| Compound | Space group | Case | Method | Remark | Result |
|---|---|---|---|---|---|
| F on O's site in amorphous In-Ga-Zn oxide (In:Ga:Zn = 1:1:4) | - | at an O site originally bonded to Ga at 1.84 Å, Ga at 1.88 Å, Zn at 2.02 Å, Zn at 2.25 Å | HSE06 (relaxed in HSE06) | a learned potential made the glass; not checked against measurements; one site in one model; includes a lasting rearrangement of the glass | Fermi level, counted upwards from the conduction band minimum, at which the ion takes two electrons and parts into a neutral O vacancy and a distant ion (charge +1) 0.60 eV |
| adsorbate-free NiAl(110) | - | ordered monolayer of the carboxylic acid C13H10O2 (R-COOH → RCOO* + ½ H2, R = biphenyl-4-yl), coverage 3.46 molecules nm⁻², 2 per surface cell | rev-vdW-DF2 | this kind of calculation missed its lab check; such tilts were far too large | average angle between the molecular tails and the surface normal 29 ° |
| the hcp Ru(0001) / CsCl-type OsAl(110) junction | - | listed from the bottom up, matched at 10:5 surface cells, strained by up to 2.4%, close-packed rows parallel | r2SCAN + Landauer transport | this method missed its lab check on sharp joins of pure metals; an idealized interface | RA 1.05 fΩ m²; mean electron reflectance for upward incidence from the lower Ru 65.2 %; mean R for electrons entering the interface from the upper OsAl 57.3 %; Landauer conductance per unit cross-sectional area 0.5829 ×10¹⁵ S/m² |
| Mo(110), with half a layer of O in threefold hollows (2×1) | - | C atom (in C8H21N2Si; bonded to 3 H and C; one of 6 alike) of reacted SiH2(NHtBu)2 (split into C8H21N2Si (on O) and H (on Mo)), coverage 0.55 per nm² | RPBE ΔSCF on r2SCAN+rVV10 geometries | its lab check passed, but had no case like this; other products may be lower | C 1s core-level binding energy (CLBE, Fermi-level reference, aligned to one measured peak) 284.71 eV |
| Si (silicon) | - | complex formed by substitutional Zn and substitutional Pt (ZnSi–PtSi), charge -1, spin 1/2, about Cs symmetry, nucleus: Zn with 3 Si at 2.35 to 2.37 Å and 1 Pt at 2.54 Å, part of the defect, 2.54 Å from the atom with the most spin | r2SCAN on HSE06 geometries | sensitive to the k-mesh; rough, as it's sensitive to the k-mesh; the isotropic part lacks core polarization | isotropic hyperfine coupling constant of ⁶⁷Zn -9.53 MHz; ⁶⁷Zn anisotropic hyperfine constant b (A∥ = a + 2b) 2.10 MHz |
| O interstitial near the o-HfO₂(100)/a-SiO₂ interface | - | 5.6 Å into the orthorhombic HfO2 from interface 2, bonded to 3 Hf + 1 O at charge 0, bonded to 3 Hf at charge -2 | DFT-r2SCAN | one site in one model; a metastable level in HSE06; the same calculation in HSE06 missed its lab check | trap level Et(0/-1) referenced to EV of orthorhombic HfO₂ 1.87 eV; trap level Et(-1/-2) referenced to EV of orthorhombic HfO₂ 1.16 eV |
| rhombohedral ZnInGaO₄ (indium gallium zinc oxide) | No. 160 | Pt atom occupying a Zn lattice site (PtZn), ordered host, defect charge +2, spin moment 2 μB per defect, carrier scattering of phonons omitted, direction-averaged | r2SCAN + T-matrix and Boltzmann transport | this method missed its lab check on dopants that give free carriers; the defect's scattering is probably a little low; leaves out scattering by the defect's spin or reorientation; the real, disordered material conducts heat much less well | critical defect concentration for a 10% drop in κL at 300 K 9.5e+18 cm⁻³; critical defect concentration for a 50% drop in κL at 300 K 1.9e+20 cm⁻³ |
| product complex of the gas-phase protolysis Nb(N(CH₃)₂)5 + HI → Nb(N(CH₃)₂)4I + HN(CH₃)₂ | - | singlet state | ωB97M-V//ωB97X-D3(BJ) | not checked against measurements | enthalpy relative to the separated reactants at 298 K -144.9 kJ/mol |
| InAlP₂ (space group P-4m2) in which Cd replaces 3.12% of the Al atoms (3.4×10²⁰ cm⁻³) | - | non-SOC calculation, ordered alloy host at its undoped r2SCAN lattice constants, periodic neutral impurity array | TASK on r2SCAN geometries | the same calculation in HSE06 missed its lab check; the band edge that is followed isn't the host's outermost in this method | calculated band gap change of the undoped host at the same hole concentration in a jellium background 0.016 eV |
| monoclinic As2Se3 | P21/c | interstitial Co | DD-RSH-CAM | - | nearest-neighbour Co–Se distance, charge state +2 2.62 angstrom; nearest-neighbour Co–Se distance, charge state +1 2.59 angstrom; nearest-neighbour Co–Se distance, charge state 0 2.41 angstrom; nearest-neighbour Co–Se distance, charge state -1 2.43 angstrom |
| cubic ordered Ga₀.₇₅Al₀.₂₅P | No. 215 | Cr interstitial defect (Crᵢ), alloy with ordered site occupancies | r2SCAN with HSE06 band edges | a lower state may be missing; a charge may not be stable | zero-phonon line for electron capture in charge state +2 2.13 eV; reorganization energy for electron capture by the q = +2 defect 0.13 eV; average phonon energy for electron capture in charge state +2 40 meV; lower bound on the Huang–Rhys factor S for electron capture in charge state +2 3.2; classical activation energy for non-radiative electron capture by a centre of charge +2 7.85 eV; spectral width of the emission at T = 300 K (e⁻ capture, initial q = +2) 0.21 eV |
| Sn on Ga's site with added H near the interface of amorphous Al2O3 on β-Ga2O3(-201) | - | 0.5 Å into the β-Ga2O3 from interface 1 | DFT-r2SCAN | one site in one model; not checked against measurements | Eb(H) at constant q = +1 (vs. free H atom, Eb > 0 means bound) 1.13 eV; binding energy (positive if bound) relative to a free H atom (Fermi level at the VBM of β-Ga2O3) 4.40 eV; binding energy (positive if bound) relative to a free H atom (Fermi level at mid-gap of β-Ga2O3) 2.89 eV |
| (OH + H)/Ge(100)-(2×1) (one pair per dimer, all OH on one side of the row) | - | N atom (in C11H24HfN3; bonded to 2 C and Hf; accepting an H bond from O; one of 2 alike) of reacted HfCp(NMe2)3 (turned into C11H24HfN3 (with H from the slab, on O)), at a coverage of 0.78/nm² | r2SCAN on r2SCAN+rVV10 geometries | other products may be lower | Bader effective charge of nitrogen in the ground state -1.26 e; N Bader charge (core-hole state, incl. hole charge) -1.20 e; increase in the adsorbate's Bader electron population with the core hole (an overestimate of the charge transfer) 0.16; range (max − min) of N 1s shifts over like atoms in the initial-state approximation 0.27 eV |
| GaN (gallium nitride) | - | complex formed by a F atom occupying a N lattice site and a B atom occupying a Ga lattice site (FN–BGa), charge +1, spin 1/2, about C1 symmetry, nucleus: Ga with 3 N at 1.91 to 1.92 Å and 1 F at 1.97 Å, 3.33 Å from the atom with the most spin | DFT-HSE06 | this charge is never the stable one; the isotropic part lacks core polarization | ⁶⁹Ga principal hyperfine coupling constant (smallest in magnitude) 80.3 MHz; middle principal value of A(⁶⁹Ga) by magnitude 81.5 MHz; principal value of A(⁶⁹Ga) with the greatest magnitude 110 MHz |
| ferroelectric orthorhombic hafnium oxide | - | complex formed by a Mg atom occupying a Hf lattice site and a Mg atom occupying a Hf lattice site (MgHf–MgHf), charge -1, spin 1/2, about C1 symmetry, nucleus: O with 3 Hf at 2.12 to 2.21 Å and 1 Mg at 2.16 Å, 2.99 Å from the atom with the most spin | DD-PBE0 on HSE06 geometries | this charge is never the stable one; the electron may be partly the host's own | isotropic part of the ¹⁷O hyperfine tensor -3.31 MHz; electron–nuclear dipolar coupling constant T for ¹⁷O (A∥ = A_iso + 2T) -3.89 MHz; quadrupolar coupling constant χ of oxygen-17 1.21 MHz; N↑ − N↓ in the atom's Voronoi cell 0.021 electrons |
| second transition state in the aqueous cleavage of the Si-O bond of Si(OSiH3)3-OH (a cluster model of SiO2) by water (helped by acetic acid) | - | 3 further explicit waters, etchant at 1 mol/L, associative path; at this point: Si-O breaks and 2 H transfers | ωB97M-V/SMD//B3LYP-D4 | - | Wiberg bond index of the Si–O bond to the leaving group 0.46; partial charge on the central Si from IAO population analysis 1.89 e; leaving O atom charge (IAO) -0.77 e |